Task: estimate the SG4 result for RhPd5 (010) in No. 65 (slab thickness = 11.6 Å).
Answer: density of states N(E) averaged over approximately E_F ± 0.2 eV 2.099 states/eV per atom

Q: What does HSE06 hybrid DFT give for RuCuZn2 in No. 225?
A: The density of states N(E) averaged over approximately E_F ± 0.2 eV is 0.197 states/eV per atom and the average v_F is 8.747 10⁵ m/s.

Task: estimate the DFT-LDA result for Rh3Si (101) in No. 140 (slab thickness = 10.8 Å).
Answer: density of states N(E) averaged over approximately E_F ± 0.2 eV 0.983 states/eV per atom

Task: estimate the HSE06 hybrid DFT result for MgY2Au in No. 123.
Answer: density of states N(E) averaged over approximately E_F ± 0.2 eV 0.591 states/eV per atom and average v_F 5.078 10⁵ m/s

Task: estimate the HSE06 hybrid DFT result for VRh2Ga in No. 139.
Answer: density of states N(E) averaged over approximately E_F ± 0.2 eV 0.300 states/eV per atom, spin polarisation near the Fermi level 15.25 % and maximum spin magnetic moment on a single atom 1.313 Bohr magnetons

Q: What does r²SCAN+D3(BJ) give for Hf4MoPd (110) in No. 123 (slab thickness = 7.0 Å)?
A: The density of states N(E) averaged over approximately E_F ± 0.2 eV is 0.964 states/eV per atom.

Q: What does DFT (PBEsol) give for Fe4Co3Pd in I4/mmm?
A: The density of states N(E) averaged over approximately E_F ± 0.2 eV is 0.762 states/eV per atom, the spin polarisation near the Fermi level is -62.27 %, the G_Hill is 75.75 GPa, the Hill Young's modulus E_H is 202.9 GPa, the C11 is 298.5 GPa and the C12 is 123.1 GPa.

Task: estimate the r²SCAN+D3(BJ) result for Sc6Se2S3 (010) in No. 12 (slab thickness = 16.4 Å).
Answer: density of states N(E) averaged over approximately E_F ± 0.2 eV 0.553 states/eV per atom

Q: What does HSE06 hybrid DFT give for TbPtP in No. 187?
A: The density of states N(E) averaged over approximately E_F ± 0.2 eV is 0.245 states/eV per atom, the spin polarisation near the Fermi level is -0.64 % and the maximum spin magnetic moment on a single atom is 6.089 Bohr magnetons.

Task: estimate the DFT (PBEsol) result for TiRu3Al2 in P4/mmm.
Answer: density of states N(E) averaged over approximately E_F ± 0.2 eV 0.660 states/eV per atom, G_Hill 109.1 GPa, Hill Young's modulus E_H 281.6 GPa, C11 373.7 GPa, C12 144.7 GPa and C13 152.4 GPa

Task: estimate the DFT (PBEsol) result for CaMnSb2 (100) in No. 129 (slab thickness = 10.7 Å) (remark: not the ground state).
Answer: density of states N(E) averaged over approximately E_F ± 0.2 eV 0.682 states/eV per atom, spin polarisation near the Fermi level -5.50 % and maximum spin magnetic moment on a single atom 2.858 Bohr magnetons

Q: What does HSE03 give for CoNi2Au3Sn6 (100) in No. 12 (slab thickness = 19.0 Å)?
A: The density of states N(E) averaged over approximately E_F ± 0.2 eV is 0.448 states/eV per atom.

Task: estimate the DFT (PBEsol) result for the (0001) surface of Ca4Pt2Pd in R-3m (7.9 Å film).
Answer: density of states N(E) averaged over approximately E_F ± 0.2 eV 0.338 states/eV per atom

Q: What does SOGGA give for Fe4Co3PtNi2 in P4mm?
A: The density of states N(E) averaged over approximately E_F ± 0.2 eV is 0.895 states/eV per atom, the spin polarisation near the Fermi level is -59.95 % and the maximum spin magnetic moment on a single atom is 2.759 Bohr magnetons.

Q: What does rev-vdW-DF2 give for TaNb4Se2S2 (001) in No. 12 (slab thickness = 20.8 Å)?
A: The density of states N(E) averaged over approximately E_F ± 0.2 eV is 0.502 states/eV per atom.

Task: estimate the TM result for fcc gold.
Answer: density of states N(E) averaged over approximately E_F ± 0.2 eV 0.279 states/eV per atom and average v_F 13.59 10⁵ m/s

Task: estimate the r²SCAN+SOC result for Mg2ScPd2 (0001) in No. 164 (slab thickness = 11.0 Å) (remark: doubtful).
Answer: density of states N(E) averaged over approximately E_F ± 0.2 eV 0.560 states/eV per atom

Q: What does DFT (PBEsol) give for a slab model of the (001) surface of Fe2Ir5Ni2 (~11 Å thick, indexed on the ordered crystal's axes, outermost Fe replaced by Cu)?
A: The density of states N(E) averaged over approximately E_F ± 0.2 eV is 1.205 states/eV per atom, the spin polarisation near the Fermi level is 0.71 % and the maximum spin magnetic moment on a single atom is 2.458 Bohr magnetons.

Q: What does DFT-LDA give for ZrMoGe (100) in No. 62 (slab thickness = 14.0 Å)?
A: The density of states N(E) averaged over approximately E_F ± 0.2 eV is 0.582 states/eV per atom.

Task: estimate the r²SCAN+rVV10 result for Ni3GeSi (11-20) in No. 187 (slab thickness = 5.7 Å).
Answer: density of states N(E) averaged over approximately E_F ± 0.2 eV 0.541 states/eV per atom

Task: estimate the DFT (PBEsol) result for rubidium copper trichloride (RbCuCl3) in No. 140.
Answer: density of states N(E) averaged over approximately E_F ± 0.2 eV 0.192 states/eV per atom

Q: What does r2SCAN meta-GGA give for a (100) film of YAu (about 11 Å thick, with Co for the outermost Au)?
A: The density of states N(E) averaged over approximately E_F ± 0.2 eV is 0.675 states/eV per atom, the spin polarisation near the Fermi level is -4.26 % and the maximum spin magnetic moment on a single atom is 1.559 Bohr magnetons.

Q: What does r2SCAN meta-GGA give for MgHfAs2 (10-10) in No. 166 (slab thickness = 6.6 Å)?
A: The density of states N(E) averaged over approximately E_F ± 0.2 eV is 0.385 states/eV per atom.

Task: estimate the DFT (PBEsol) result for Ti2GaGe3 in No. 38.
Answer: density of states N(E) averaged over approximately E_F ± 0.2 eV 0.318 states/eV per atom

Q: What does vdW-DF2 give for the (110) surface of TaCo in Cmcm (12.7 Å film)?
A: The density of states N(E) averaged over approximately E_F ± 0.2 eV is 1.099 states/eV per atom.

Task: estimate the r²SCAN+SOC result for MgLaRhGe2 (100) in No. 119 (slab thickness = 8.3 Å).
Answer: density of states N(E) averaged over approximately E_F ± 0.2 eV 0.535 states/eV per atom

Task: estimate the r²SCAN+SOC result for GaB2As2Sb (100) in No. 44 (slab thickness = 5.3 Å).
Answer: density of states N(E) averaged over approximately E_F ± 0.2 eV 0.088 states/eV per atom

Q: What does rev-vdW-DF2 give for 2H-vanadium disulfide?
A: The density of states N(E) averaged over approximately E_F ± 0.2 eV is 0.561 states/eV per atom, the spin polarisation near the Fermi level is -34.80 % and the maximum spin magnetic moment on a single atom is 0.702 Bohr magnetons.

Q: What does TM give for the (100) surface of β-ZrSi in Cmcm (5.6 Å film)?
A: The density of states N(E) averaged over approximately E_F ± 0.2 eV is 0.767 states/eV per atom.

Q: What does r²SCAN+D3(BJ) give for Ti4C2O (001) in No. 12 (slab thickness = 9.2 Å)?
A: The density of states N(E) averaged over approximately E_F ± 0.2 eV is 0.697 states/eV per atom.

Task: estimate the DFT (PBEsol) result for Ti3Nb2C4 (001) in No. 12 (slab thickness = 19.6 Å).
Answer: density of states N(E) averaged over approximately E_F ± 0.2 eV 0.473 states/eV per atom

Task: estimate the HSE06 hybrid DFT result for BaPt2As2 in No. 139.
Answer: density of states N(E) averaged over approximately E_F ± 0.2 eV 0.351 states/eV per atom